Relaxed structures from a DFT study of Be on Si's site next to Be on Si's site in SiC (P63mc)

They can include metastable forms and reference structures, such as a clean host or a free molecule. Learned potentials proposed many of the starting structures, and made any amorphous part.

A periodic cell (Be2C200Si198, charge -1, net moment 1 μB), relaxed in DD-r2SCAN (15.1% exact exchange):
400
Lattice="15.3472 0 0 -7.6736 13.291 0 0 0 20.0951" pbc="T T T"
Si 3.069 0 -0.001
Si 6.139 0 0.001
Si 9.209 0 0.001
Si 12.277 0 0
Si 4.604 2.658 0
Si 7.674 2.658 0.001
Si 10.743 2.659 0.001
Si -3.071 5.317 0
Si -0.001 5.316 -0.002
Si 3.069 5.316 0
Si 6.139 5.316 0.001
Si 9.208 5.316 0.002
Si -4.605 7.974 0.001
Si -1.535 7.974 0
Si 1.535 7.975 -0.001
Si 4.604 7.974 0.001
Si 7.673 7.974 0.001
Si -6.139 10.632 -0.001
Si -3.07 10.632 0
Si 0 10.633 0.001
Si 3.069 10.633 0.001
Si 6.139 10.632 0
C 6.139 0 1.884
C 9.209 0 1.884
C 12.278 0 1.883
C -1.536 2.659 1.879
C 1.536 2.658 1.877
C 4.604 2.658 1.882
C 7.674 2.658 1.884
C 10.743 2.659 1.882
C 0 5.316 1.881
C 3.069 5.315 1.883
C 6.138 5.316 1.884
C 9.208 5.316 1.884
C 12.275 5.317 1.88
C -4.605 7.974 1.883
C -1.536 7.975 1.881
C 1.536 7.975 1.883
C 4.604 7.974 1.884
C 7.673 7.973 1.884
C -6.139 10.631 1.882
C -3.069 10.632 1.884
C 0 10.633 1.884
C 3.07 10.633 1.885
C 6.139 10.631 1.883
C -4.604 13.29 1.881
C 7.674 13.287 1.877
Si 0.001 1.769 2.498
Si 3.069 1.771 2.512
Si 6.139 1.772 2.515
Si 9.21 1.773 2.518
Si 12.275 1.773 2.514
Si -1.539 4.434 2.51
Si 1.534 4.428 2.512
Si 4.603 4.429 2.514
Si 7.674 4.43 2.516
Si 10.744 4.43 2.521
Si -3.07 7.087 2.517
Si -0.001 7.089 2.509
Si 3.069 7.087 2.514
Si 6.139 7.087 2.514
Si 9.209 7.087 2.515
Si -4.604 9.745 2.513
Si -1.534 9.745 2.515
Si 1.535 9.747 2.514
Si 4.604 9.746 2.514
Si 7.674 9.745 2.514
Si -6.138 12.403 2.51
Si -3.069 12.404 2.513
Si 0.001 12.406 2.515
Si 3.07 12.406 2.515
Si 6.138 12.404 2.512
C 0.011 1.759 4.382
C 3.068 1.771 4.397
C 6.138 1.773 4.403
C 9.212 1.773 4.401
C 12.279 1.775 4.401
C -1.54 4.434 4.393
C 1.533 4.425 4.399
C 4.601 4.43 4.404
C 7.673 4.43 4.403
C 10.743 4.43 4.404
C -3.069 7.085 4.4
C 0 7.092 4.397
C 3.068 7.086 4.403
C 6.138 7.087 4.404
C 9.209 7.087 4.403
C -4.603 9.745 4.402
C -1.534 9.745 4.403
C 1.536 9.747 4.403
C 4.604 9.745 4.403
C 7.674 9.745 4.403
C -6.137 12.401 4.399
C -3.069 12.404 4.402
C 0.002 12.405 4.404
C 3.072 12.407 4.404
C 6.139 12.402 4.401
Si 3.069 0.001 5.025
Si 6.14 0.001 5.026
Si 9.211 0.006 5.03
Si 12.282 0.006 5.027
Si -1.53 2.668 4.994
Si 1.523 2.655 5.035
Si 4.599 2.657 5.026
Si 7.678 2.656 5.026
Si -0.004 5.304 5.011
Si 3.064 5.313 5.027
Si 6.139 5.313 5.026
Si 9.213 5.313 5.029
Si -4.6 7.97 5.027
Si -1.539 7.969 5.029
Si 1.534 7.973 5.026
Si 4.603 7.972 5.026
Si 7.675 7.971 5.026
Si -6.137 10.629 5.024
Si -3.069 10.631 5.025
Si 0 10.633 5.027
Si 3.071 10.635 5.025
Si 6.139 10.631 5.025
Si -7.671 13.285 5.02
Si 10.751 2.667 5.059
Si 12.272 5.309 5.063
C -1.241 2.556 6.817
C 6.139 0 6.909
C 12.282 0.002 6.907
C 1.53 2.631 6.889
C 4.592 2.658 6.909
C 7.671 2.657 6.908
C 10.756 2.651 6.906
C 3.068 5.315 6.91
C 6.138 5.315 6.909
C 9.208 5.316 6.909
C 12.272 5.319 6.909
C -0.004 5.46 6.863
C -4.607 7.978 6.909
C -1.532 7.977 6.911
C 1.539 7.983 6.909
C 4.604 7.971 6.909
C 7.673 7.971 6.909
C -6.137 10.627 6.907
C -3.068 10.632 6.908
C 0.002 10.632 6.91
C 3.071 10.635 6.908
C 6.138 10.627 6.909
C -7.658 13.267 6.901
C -4.603 13.285 6.908
C 1.541 13.289 6.911
Si 1.527 0.891 7.539
Si 4.601 0.886 7.536
Si 7.679 0.886 7.535
Si 10.754 0.919 7.538
Si 13.824 0.866 7.55
Si 3.033 3.545 7.545
Si 6.136 3.545 7.539
Si 9.235 3.537 7.534
Si 4.604 6.198 7.539
Si 7.678 6.196 7.537
Si 10.759 6.19 7.532
Si -3.072 8.857 7.538
Si -0.003 8.858 7.54
Si 3.074 8.864 7.54
Si 6.139 8.856 7.538
Si 9.209 8.854 7.538
Si -4.605 11.516 7.538
Si -1.534 11.519 7.537
Si 1.536 11.524 7.537
Si 4.606 11.522 7.539
Si 7.675 11.504 7.54
Si -1.582 6.174 7.555
Si 1.549 6.203 7.555
Be -0.019 3.439 7.673
Be 12.018 3.714 7.663
C 1.532 0.889 9.427
C 4.603 0.886 9.427
C 7.674 0.886 9.427
C 10.744 0.887 9.429
C 13.813 0.89 9.425
C 3.066 3.546 9.43
C 6.137 3.544 9.428
C 9.209 3.543 9.427
C 0.003 3.56 9.445
C 12.27 3.552 9.432
C -1.539 6.205 9.436
C 1.538 6.207 9.434
C 4.604 6.202 9.429
C 7.673 6.202 9.427
C 10.742 6.205 9.428
C -3.071 8.862 9.428
C 0 8.862 9.43
C 3.071 8.863 9.429
C 6.139 8.86 9.428
C 9.207 8.861 9.428
C -4.605 11.52 9.428
C -1.535 11.52 9.427
C 1.535 11.52 9.428
C 4.605 11.52 9.428
C 7.673 11.519 9.428
Si -0.002 0.008 10.046
Si 3.064 0.005 10.045
Si 6.139 0.002 10.045
Si 9.213 0.005 10.045
Si 12.277 0.009 10.044
Si -1.546 2.695 10.005
Si 1.509 2.676 10.037
Si 4.599 2.66 10.045
Si 7.679 2.661 10.044
Si 10.769 2.669 10.036
Si -0.006 5.3 10.036
Si 3.066 5.315 10.05
Si 6.14 5.315 10.047
Si 9.214 5.314 10.043
Si 12.279 5.292 10.039
Si -1.537 7.969 10.047
Si 1.533 7.975 10.049
Si 4.604 7.974 10.048
Si 7.674 7.972 10.047
Si 10.744 7.969 10.046
Si -6.139 10.632 10.047
Si -3.07 10.632 10.047
Si 0 10.633 10.047
Si 3.07 10.636 10.047
Si 6.138 10.634 10.047
C -0.001 0.001 11.931
C 3.069 0.001 11.932
C 6.138 0.001 11.931
C 9.208 0.001 11.932
C 12.278 0.001 11.931
C -1.536 2.658 11.924
C 1.537 2.658 11.934
C 4.603 2.659 11.931
C 7.673 2.658 11.931
C 10.738 2.657 11.935
C -3.071 5.323 11.938
C 0 5.325 11.935
C 3.069 5.317 11.934
C 6.138 5.317 11.933
C 9.208 5.317 11.932
C -4.605 7.977 11.933
C -1.535 7.978 11.934
C 1.535 7.978 11.934
C 4.604 7.975 11.933
C 7.673 7.975 11.932
C -6.139 10.634 11.933
C -3.07 10.635 11.932
C 0 10.635 11.933
C 3.07 10.635 11.933
C 6.139 10.633 11.933
Si -0.005 1.78 12.551
Si 3.066 1.775 12.558
Si 6.139 1.774 12.557
Si 9.211 1.775 12.558
Si 12.28 1.779 12.552
Si -1.536 4.429 12.551
Si 1.529 4.431 12.556
Si 4.603 4.43 12.559
Si 7.675 4.43 12.557
Si 10.747 4.429 12.556
Si -3.069 7.087 12.559
Si -0.002 7.088 12.559
Si 3.068 7.089 12.559
Si 6.139 7.088 12.559
Si 9.21 7.087 12.558
Si -4.604 9.747 12.558
Si -1.535 9.747 12.559
Si 1.534 9.749 12.559
Si 4.604 9.748 12.559
Si 7.673 9.747 12.559
Si -6.141 12.408 12.557
Si -3.071 12.407 12.558
Si 0.001 12.407 12.558
Si 3.07 12.409 12.558
Si 6.138 12.409 12.557
C 0 1.773 14.449
C 6.138 1.773 14.45
C 12.277 1.773 14.45
C -1.535 4.431 14.45
C -6.139 12.406 14.45
C -3.07 12.406 14.45
C 6.138 12.405 14.45
C 3.07 1.772 14.451
C 9.206 1.772 14.452
C 1.534 4.431 14.451
C 4.604 4.431 14.451
C 7.673 4.431 14.45
C 10.742 4.431 14.451
C -3.07 7.092 14.453
C 0 7.092 14.453
C 3.069 7.09 14.451
C 6.138 7.089 14.451
C 9.208 7.089 14.451
C -4.605 9.748 14.45
C -1.535 9.749 14.451
C 1.535 9.748 14.451
C 4.604 9.747 14.451
C 7.673 9.747 14.45
C -0.001 12.406 14.45
C 3.069 12.406 14.45
Si -0.001 0.003 15.068
Si 3.069 0.001 15.069
Si 6.138 0.001 15.069
Si 9.208 0.001 15.07
Si 12.277 0.003 15.068
Si -1.535 2.659 15.066
Si 1.533 2.659 15.067
Si 4.604 2.658 15.069
Si 7.673 2.658 15.07
Si 10.743 2.659 15.068
Si -3.069 5.317 15.067
Si -0.002 5.317 15.068
Si 3.068 5.316 15.069
Si 6.139 5.316 15.07
Si 9.209 5.316 15.069
Si -4.604 7.975 15.07
Si -1.535 7.976 15.071
Si 1.534 7.976 15.07
Si 4.604 7.975 15.07
Si 7.674 7.975 15.07
Si -6.139 10.634 15.069
Si -3.07 10.634 15.07
Si -0.001 10.634 15.07
Si 3.069 10.635 15.07
Si 6.138 10.634 15.069
C 0 0 16.954
C 3.069 0 16.955
C 6.139 0 16.955
C 9.208 0 16.956
C 12.277 0 16.954
C -1.535 2.659 16.954
C 1.534 2.659 16.954
C 4.604 2.659 16.955
C 7.673 2.659 16.955
C 10.742 2.658 16.955
C -3.07 5.317 16.954
C 0 5.317 16.954
C 3.069 5.317 16.955
C 6.138 5.317 16.955
C 9.207 5.317 16.955
C -4.605 7.975 16.955
C -1.535 7.976 16.956
C 1.535 7.976 16.956
C 4.604 7.975 16.955
C 7.673 7.975 16.955
C -6.139 10.633 16.954
C -3.07 10.633 16.955
C 0 10.634 16.956
C 3.069 10.633 16.955
C 6.138 10.633 16.955
Si 1.534 0.886 17.581
Si 4.604 0.886 17.583
Si 7.674 0.887 17.584
Si 10.743 0.887 17.583
Si 13.812 0.887 17.581
Si -0.001 3.545 17.581
Si 3.069 3.545 17.582
Si 6.139 3.544 17.583
Si 9.208 3.545 17.583
Si 12.277 3.545 17.582
Si -1.535 6.203 17.582
Si 1.534 6.203 17.582
Si 4.604 6.202 17.583
Si 7.673 6.202 17.584
Si 10.743 6.203 17.583
Si -3.07 8.861 17.583
Si 0 8.861 17.584
Si 3.069 8.861 17.583
Si 6.139 8.861 17.583
Si 9.208 8.861 17.583
Si -4.605 11.519 17.583
Si -1.535 11.519 17.583
Si 1.535 11.52 17.584
Si 4.604 11.52 17.583
Si 7.673 11.519 17.582
C 1.535 0.885 19.471
C 4.604 0.886 19.473
C 7.674 0.886 19.474
C 10.743 0.886 19.473
C 13.812 0.886 19.472
C 0 3.544 19.471
C 3.07 3.545 19.472
C 6.139 3.544 19.474
C 9.208 3.544 19.473
C 12.277 3.545 19.471
C -1.535 6.203 19.473
C 1.535 6.203 19.473
C 4.604 6.202 19.474
C 7.673 6.202 19.474
C 10.742 6.203 19.473
C -3.07 8.861 19.473
C 0 8.861 19.474
C 3.07 8.861 19.474
C 6.139 8.86 19.474
C 9.208 8.86 19.473
C -4.604 11.518 19.473
C -1.535 11.519 19.474
C 1.535 11.519 19.474
C 4.604 11.519 19.474
C 7.673 11.517 19.472
Si -1.536 2.659 20.092
Si 1.535 2.658 20.09
Si 7.673 13.289 20.09

A periodic cell (Be2C200Si198, charge -2), relaxed in DD-r2SCAN (15.1% exact exchange):
400
Lattice="15.3472 0 0 -7.6736 13.291 0 0 0 20.0951" pbc="T T T"
Si 0.001 0 0.003
Si 3.07 -0.001 0.002
Si 6.138 -0.001 0.003
Si 9.208 0 0.003
Si 12.278 0.001 0.003
Si -1.535 2.659 0.001
Si 7.673 2.658 0.002
Si 10.742 2.659 0.002
Si -3.07 5.318 0.002
Si -0.002 5.317 0
Si 3.069 5.317 -0.001
Si 6.14 5.317 0
Si 9.208 5.317 0.002
Si -4.604 7.977 0.004
Si -1.536 7.976 0.003
Si 1.534 7.976 0.002
Si 4.605 7.975 0.002
Si 7.674 7.976 0.003
Si -6.138 10.634 0.005
Si -3.07 10.634 0.005
Si -0.001 10.634 0.003
Si 3.069 10.634 0.003
Si 6.14 10.634 0.003
C 0.001 0.001 1.883
C 3.071 0.001 1.88
C 6.139 -0.001 1.881
C 9.209 0 1.883
C 12.279 0.001 1.885
C -1.536 2.66 1.884
C 1.53 2.662 1.875
C 4.606 2.66 1.876
C 7.673 2.658 1.883
C 10.742 2.659 1.885
C -3.071 5.318 1.884
C -0.002 5.319 1.882
C 3.068 5.318 1.879
C 6.14 5.318 1.881
C 9.208 5.317 1.884
C -4.604 7.977 1.885
C -1.536 7.976 1.883
C 1.535 7.976 1.883
C 4.605 7.975 1.884
C 7.674 7.976 1.884
C -6.138 10.634 1.883
C -3.069 10.634 1.883
C 0 10.633 1.882
C 3.07 10.633 1.884
C 6.14 10.634 1.884
Si 0 1.772 2.515
Si 3.067 1.775 2.502
Si 6.138 1.767 2.519
Si 9.206 1.771 2.517
Si 12.277 1.773 2.516
Si -1.536 4.432 2.515
Si 1.533 4.432 2.512
Si 4.604 4.431 2.508
Si 7.673 4.429 2.516
Si 10.742 4.431 2.516
Si -3.07 7.092 2.518
Si -0.002 7.092 2.516
Si 3.069 7.09 2.515
Si 6.14 7.09 2.516
Si 9.209 7.091 2.518
Si 1.533 9.749 2.517
Si 4.606 9.748 2.517
Si 7.677 9.75 2.522
Si -4.603 9.752 2.527
Si -1.536 9.751 2.523
Si -6.135 12.405 2.522
Si -3.067 12.405 2.526
Si -0.002 12.405 2.522
Si 3.069 12.406 2.517
Si 6.142 12.406 2.518
C -0.002 1.775 4.402
C 3.062 1.789 4.374
C 6.136 1.769 4.401
C 9.206 1.772 4.404
C 12.276 1.773 4.403
C -1.537 4.432 4.403
C 1.531 4.435 4.399
C 4.603 4.436 4.392
C 7.673 4.429 4.403
C 10.742 4.431 4.404
C -3.07 7.091 4.404
C -0.001 7.091 4.402
C 3.069 7.09 4.402
C 6.14 7.088 4.403
C 9.209 7.089 4.404
C -4.603 9.75 4.406
C 1.536 9.748 4.403
C 4.607 9.748 4.404
C -1.536 9.751 4.401
C 7.678 9.751 4.401
C -6.134 12.409 4.403
C -3.068 12.406 4.402
C -0.001 12.406 4.4
C 3.071 12.406 4.404
C 6.143 12.407 4.405
Si 0.011 0 5.033
Si 3.083 0.013 5.028
Si 12.28 -0.001 5.028
Si 4.595 2.646 5.009
Si -1.536 2.659 5.027
Si 1.534 2.662 5.024
Si 7.665 2.653 5.03
Si 10.739 2.657 5.027
Si -3.072 5.321 5.027
Si -0.002 5.321 5.026
Si 3.069 5.316 5.025
Si 6.137 5.313 5.025
Si 9.206 5.318 5.027
Si -4.604 7.985 5.032
Si -1.536 7.986 5.03
Si 1.534 7.978 5.026
Si 4.606 7.975 5.026
Si 7.676 7.982 5.028
Si -0.005 10.637 5.034
Si 3.07 10.633 5.028
Si 6.147 10.633 5.032
Si 1.529 13.287 5.032
Si -6.124 10.643 5.065
Si -3.077 10.643 5.071
Si -1.545 13.288 5.073
C 3.112 0.264 6.846
C 0.001 0.005 6.911
C 9.217 0.001 6.911
C 12.281 0.001 6.91
C 7.673 2.648 6.909
C 1.51 2.681 6.904
C 10.74 2.658 6.909
C 13.804 2.66 6.909
C 4.574 2.758 6.856
C -0.007 5.323 6.908
C 3.061 5.322 6.908
C 6.134 5.307 6.908
C 9.207 5.314 6.909
C 12.274 5.318 6.909
C -4.603 7.978 6.91
C -1.533 7.972 6.91
C 1.535 7.975 6.908
C 4.606 7.972 6.909
C 7.674 7.972 6.909
C -6.136 10.647 6.909
C -3.058 10.632 6.912
C 0.007 10.63 6.912
C 3.073 10.633 6.91
C 6.141 10.638 6.912
C -1.515 13.279 6.911
Si 1.541 0.897 7.544
Si 7.643 0.859 7.533
Si 10.741 0.882 7.536
Si 13.818 0.883 7.537
Si 3.046 3.535 7.543
Si 6.138 3.511 7.546
Si 9.201 3.539 7.536
Si 12.272 3.546 7.536
Si -0.013 3.553 7.537
Si -1.54 6.211 7.536
Si 1.529 6.206 7.537
Si 4.602 6.197 7.536
Si 7.674 6.202 7.537
Si 10.74 6.213 7.535
Si -3.068 8.897 7.529
Si -0.004 8.868 7.534
Si 3.07 8.861 7.535
Si 6.144 8.866 7.534
Si 9.218 8.898 7.531
Si -1.566 11.534 7.529
Si 1.53 11.518 7.533
Si 4.61 11.518 7.535
Si 7.712 11.514 7.535
Be 4.64 0.668 7.635
Be -4.577 11.285 7.64
C 1.531 0.887 9.429
C 4.61 0.877 9.446
C 7.676 0.882 9.429
C 10.744 0.885 9.428
C 13.812 0.886 9.429
C -0.004 3.546 9.428
C 3.065 3.54 9.427
C 6.136 3.537 9.428
C 9.206 3.543 9.428
C 12.275 3.545 9.428
C -1.537 6.203 9.428
C 1.533 6.202 9.428
C 4.603 6.199 9.426
C 7.671 6.201 9.427
C 10.741 6.203 9.427
C -3.068 8.862 9.427
C 0.001 8.86 9.428
C 3.07 8.859 9.427
C 6.139 8.86 9.426
C 9.207 8.863 9.427
C -4.602 11.513 9.438
C -1.532 11.517 9.43
C 1.536 11.517 9.428
C 4.605 11.518 9.428
C 7.675 11.52 9.43
Si 6.115 0.007 10.03
Si 9.202 -0.001 10.042
Si 12.279 0 10.044
Si 1.536 2.648 10.044
Si 4.601 2.611 10.025
Si 7.669 2.647 10.042
Si 10.74 2.656 10.044
Si 13.811 2.657 10.045
Si -3.072 5.319 10.044
Si -0.003 5.316 10.045
Si 3.069 5.307 10.043
Si 6.137 5.307 10.042
Si 9.207 5.316 10.043
Si -4.603 7.985 10.038
Si -1.541 7.982 10.042
Si 1.532 7.976 10.044
Si 4.606 7.973 10.043
Si 7.68 7.979 10.041
Si -0.011 10.639 10.04
Si 3.068 10.634 10.043
Si 6.148 10.636 10.042
Si -6.11 10.654 10.031
Si -3.089 10.654 10.028
Si -7.665 13.288 10.042
Si -4.577 13.272 10.002
C 3.064 -0.001 11.93
C 12.278 -0.001 11.933
C 15.346 -0.001 11.933
C -1.536 2.658 11.933
C 1.533 2.658 11.933
C 4.603 2.661 11.931
C 7.673 2.657 11.932
C 10.742 2.657 11.932
C -3.071 5.317 11.932
C -0.001 5.316 11.933
C 3.069 5.315 11.931
C 6.138 5.314 11.93
C 9.207 5.316 11.932
C -4.605 7.975 11.931
C -1.534 7.974 11.932
C 1.535 7.974 11.932
C 4.604 7.973 11.931
C 7.673 7.973 11.931
C -3.064 10.63 11.936
C 0.002 10.631 11.933
C 3.07 10.631 11.932
C 6.138 10.631 11.932
C 9.203 10.63 11.936
C -1.529 13.286 11.938
C 1.536 13.289 11.933
Si 3.072 1.763 12.55
Si -3.073 12.406 12.548
Si 0.002 1.769 12.556
Si 6.133 1.766 12.552
Si 9.205 1.769 12.556
Si 12.277 1.771 12.557
Si -1.536 4.43 12.557
Si 1.535 4.427 12.556
Si 4.603 4.423 12.554
Si 7.672 4.427 12.555
Si 10.742 4.43 12.556
Si -3.071 7.092 12.555
Si -0.002 7.09 12.556
Si 3.069 7.086 12.556
Si 6.14 7.086 12.555
Si 9.209 7.091 12.555
Si 1.533 9.747 12.556
Si 4.606 9.746 12.556
Si 7.678 9.748 12.556
Si -4.603 9.753 12.552
Si -1.538 9.75 12.556
Si -6.132 12.404 12.552
Si -0.004 12.404 12.557
Si 3.069 12.404 12.557
Si 6.142 12.404 12.556
C 3.069 1.773 14.45
C 1.534 4.43 14.45
C 7.673 4.43 14.449
C 10.743 4.43 14.45
C 3.069 7.088 14.449
C 6.139 7.088 14.449
C 9.208 7.088 14.45
C 4.604 9.746 14.45
C -0.001 1.772 14.45
C 6.139 1.772 14.45
C 9.208 1.771 14.45
C 12.277 1.772 14.45
C -1.535 4.43 14.45
C 4.604 4.431 14.45
C -3.07 7.089 14.45
C 0 7.088 14.45
C -4.604 9.746 14.451
C -1.533 9.746 14.453
C 1.536 9.746 14.451
C 7.672 9.745 14.452
C -6.141 12.404 14.452
C -3.07 12.405 14.451
C 0.002 12.403 14.453
C 3.07 12.404 14.451
C 6.138 12.404 14.451
Si 3.069 -0.001 15.065
Si -1.535 2.657 15.068
Si 1.536 2.656 15.067
Si 4.603 2.657 15.066
Si 7.671 2.657 15.067
Si 10.742 2.657 15.069
Si -3.07 5.317 15.069
Si 0 5.316 15.068
Si 3.07 5.316 15.068
Si 6.138 5.316 15.068
Si 9.207 5.317 15.068
Si -4.605 7.977 15.068
Si -1.535 7.976 15.069
Si 1.535 7.975 15.068
Si 4.604 7.974 15.068
Si 7.673 7.975 15.068
Si -6.139 10.633 15.067
Si -3.07 10.634 15.067
Si 0 10.632 15.07
Si 3.07 10.632 15.069
Si 6.139 10.632 15.069
Si -7.672 13.289 15.068
Si -1.536 13.29 15.066
Si 1.534 13.289 15.069
Si 4.605 13.29 15.069
C -0.001 0 16.955
C 3.069 0 16.954
C 6.139 0 16.954
C 9.209 0 16.956
C 12.278 0 16.955
C -1.536 2.658 16.954
C 1.534 2.658 16.954
C 4.604 2.658 16.954
C 7.674 2.658 16.954
C 10.743 2.658 16.955
C -3.07 5.316 16.955
C -0.001 5.317 16.954
C 3.069 5.317 16.954
C 6.139 5.317 16.954
C 9.208 5.316 16.955
C -4.604 7.974 16.955
C -1.535 7.974 16.955
C 1.535 7.975 16.955
C 4.604 7.975 16.954
C 7.673 7.974 16.955
C -6.139 10.632 16.955
C -3.069 10.632 16.955
C 0.001 10.632 16.956
C 3.07 10.633 16.955
C 6.139 10.633 16.956
Si 1.535 0.885 17.583
Si 4.604 0.885 17.582
Si 7.673 0.886 17.583
Si 10.743 0.886 17.584
Si 13.813 0.886 17.584
Si -0.001 3.544 17.582
Si 3.069 3.544 17.581
Si 6.139 3.544 17.582
Si 9.208 3.544 17.583
Si 12.277 3.545 17.584
Si -1.535 6.203 17.583
Si 1.534 6.203 17.582
Si 4.604 6.202 17.582
Si 7.674 6.203 17.583
Si 10.742 6.203 17.584
Si -3.07 8.862 17.584
Si -0.001 8.861 17.584
Si 3.069 8.861 17.584
Si 6.139 8.861 17.584
Si 9.208 8.861 17.584
Si -4.604 11.519 17.583
Si -1.535 11.519 17.584
Si 1.534 11.519 17.584
Si 4.604 11.519 17.584
Si 7.674 11.519 17.584
C 1.535 0.887 19.472
C 4.605 0.886 19.471
C 7.674 0.886 19.473
C 10.743 0.887 19.474
C 13.812 0.887 19.474
C -0.002 3.546 19.471
C 3.069 3.545 19.471
C 6.14 3.545 19.471
C 9.208 3.545 19.474
C 12.277 3.545 19.474
C -1.536 6.203 19.473
C 1.534 6.203 19.472
C 4.604 6.203 19.472
C 7.674 6.203 19.473
C 10.742 6.203 19.474
C -3.07 8.861 19.474
C 0 8.861 19.473
C 3.07 8.861 19.474
C 6.139 8.861 19.474
C 9.208 8.861 19.474
C -4.604 11.519 19.472
C -1.535 11.519 19.473
C 1.535 11.519 19.474
C 4.604 11.519 19.474
C 7.674 11.519 19.474
Si 1.533 2.659 20.092
Si 4.605 2.658 20.093
